| Compound | Symmetry | System | Method | Remark | Result |
|---|---|---|---|---|---|
| slab model of the orthorhombic Pca21 HfO2 (001) surface (free-standing, 6 cation layers) | - | polar axis c, 1×2 cell, with 2 × (OH⁻ added on the positive face and H⁺ added on the negative face), doped with 1 Ba for Hf and 1 O vacancy per 52 Å² cell, dopants in the outermost cation layer at the polarization's negative face | PBEsol on r2SCAN+rVV10 geometries | the same calculation in r2SCAN+rVV10 missed its lab check; the doped film is only metastable with the dopants in the middle; includes a lasting rearrangement of the host with the dopants in the middle | segregation energy from the film's middle (negative if favorable) -2.584 eV per Ba |
| zinc-blende GaP | - | fluorine replacing phosphorus (FP), charge +2, F relaxed off the site, no free-carrier scattering | HSE06 (partly with r2SCAN force constants) + T-matrix and Boltzmann transport | the same calculation in r2SCAN missed its lab check on dopants that give free carriers; the defect's scattering is probably a little low | lattice thermal conductivity κL (300 K, 1e17 defects/cm³) 113 W m-1 K-1; phononic thermal conductivity at 300 K with 1 × 10¹⁸ defects per cubic centimeter 103 W m-1 K-1; κph (T = 300 K, n_def = 1 × 10¹⁹ cm⁻³) 68.1 W m-1 K-1; lattice thermal conductivity κL (300 K, 1e20 defects/cm³) 30.7 W m-1 K-1; κ_lat(300 K) at a defect concentration of 1×10²¹ cm⁻³ 11.5 W m-1 K-1 |
| thermal ALD of Ir on Ir(211) using CpIr(1,3-butadiene) and N2H4 | - | doses: 10 Pa for 2 s then 100 Pa for 10 s, with 5 s purges | a mean-field microkinetic model on r2SCAN+rVV10//rev-vdW-DF2 (worse than guessing on published processes) | this model missed its lab check; every site acts as a step edge in the model; the precursor already loosens a ligand as it lands; the model has no sink for the precursor's carbon, so any that stays limits growth; self-limited growth, with solid C favoured | net Ir GPC at 100 °C 0.92 atoms/nm²; net Ir GPC at 200 °C 0.17 atoms/nm² |
| isolated Ar⁰–Se⁰ atom pair | - | lowest electronic state found, relative to the separate atoms | scalar-relativistic LDA | not checked against measurements | interaction energy ΔE_int at 0.2 Å 11265.8 eV; interaction energy ΔE_int at 0.25 Å 6889.6 eV; interaction energy ΔE_int at 0.3 Å 4467.1 eV; interaction energy ΔE_int at 0.35 Å 3060.8 eV; interaction energy ΔE_int at 0.4 Å 2198.9 eV; interaction energy ΔE_int at 0.45 Å 1616.2 eV |
| InGaZnO4 in the amorphous phase | - | Zn atom (bonded to 5 O at 1.95 to 2.42 Å), defect-free, quenched sample 8 | LAK on r2SCAN geometries | such values missed their lab check; a learned potential made the glass | ⁶⁷Zn quadrupole coupling C_Q (eQV_zz/h) 31.5 MHz |
| HfNiGa | P-62m | r2SCAN structure | DFT (PBEsol) | - | ⟨vF⟩ 4.31 ×10⁵ m/s |
| wurtzite ZnO alloyed with Be at 8.33% of the cation sites | - | stress-free, one quasi-random Zn44Be4O48 cell | HSE06 hybrid DFT | not checked against measurements | vL along c at constant D 6.63 km s⁻¹ |
| amorphous InGaZnO_x (In/Ga/Zn molar ratio 1/1/4) | - | Zn atom (neighbours O at 1.91, 1.98 and 2.06 Å; nearest metal Zn at 2.86 Å; 1.83 Å from the defect) with the most spin in its sphere at an O vacancy (charge +1; the missing O was bonded to 4 Zn; nearest metals Zn at 1.8 Å, Zn at 1.9 Å, Zn at 2.0 Å, Zn at 2.3 Å and Ga at 3.5 Å) | HSE06 on r2SCAN geometries | not checked against measurements; a learned potential made the glass; the isotropic part lacks core polarization; this form is never the stable one in HSE06 | isotropic ⁶⁷Zn hyperfine coupling constant 231 MHz; principal value of A(⁶⁷Zn) with the smallest magnitude 220 MHz; intermediate-magnitude principal component of the zinc-67 hyperfine interaction 222 MHz; ⁶⁷Zn hyperfine coupling Azz (largest-magnitude principal value) 250 MHz |
| C monomer on Ru(0001) | - | - | transition-state theory on RPBE with r2SCAN+rVV10's prefactor | the same calculation in r2SCAN+rVV10 missed its lab check on barriers | hopping rate per path in the easiest direction at 25 °C 3.0 s⁻¹; hopping rate per path in the easiest direction at 100 °C 1000 s⁻¹; hopping rate per path in the easiest direction at 250 °C 770000 s⁻¹; hopping rate per path in the easiest direction at 400 °C 3e+07 s⁻¹ |
| amorphous InGaZnO_x (In/Ga/Zn molar ratio 2/1/3) | - | In atom (neighbours O at 2.09, 2.20, 2.24, 2.27 and 2.31 Å; nearest metal Zn at 2.96 Å; 1.83 Å from the defect) at an O vacancy holding one H (charge 0; as H on metal; the missing O was bonded to 2 In, 1 Ga and 1 Zn; nearest metals In at 1.7 Å, In at 1.8 Å, Ga at 2.5 Å, Zn at 2.6 Å and Zn at 3.2 Å) | HSE06 on r2SCAN geometries | not checked against measurements; a learned potential made the glass; this method's Ga and In couplings were 30 to 70% too small in two measured radicals; the isotropic part lacks core polarization; this form is never the stable one in HSE06 | isotropic hyperfine constant A_iso of ¹¹⁵In 1534 MHz; ¹¹⁵In hyperfine interaction along the principal axis of weakest coupling 1466 MHz; ¹¹⁵In HFCC (intermediate-magnitude principal component) 1470 MHz; ¹¹⁵In hyperfine interaction along the principal axis of strongest coupling 1666 MHz |
| a-SiO2 (4.1 OH/nm²) | - | band of the torsion of OH bonded to Si (one mode per cell) at the reacting site after the step O-H* + O-Hf(C5H5)(NMe2)2* → (O)2Hf(C5H5)(NMe2)* + HNMe2 (earlier: HfCp(NMe2)3 binds at O-H and loses NMe2 as HNMe2), 1.5 nm² cell | rev-vdW-DF2 | not checked against measurements; one small patch, and a learned potential made the glass; the product may have lower forms | IIR per cell (E ⊥ surface) 1.1 km/mol |
| Si–O bond cleavage in Si(NHSiH3)2(OH)-OSiH3 (silicon oxynitride cluster model) by H2O in aqueous solution | - | 3 further explicit waters, in pure water, associative path | B3LYP-D4/C-PCM | this method missed its lab check | free energy difference at 25 °C between the two points that fix the ωB97M-V barrier (upper minus lower) 93.0 kJ/mol |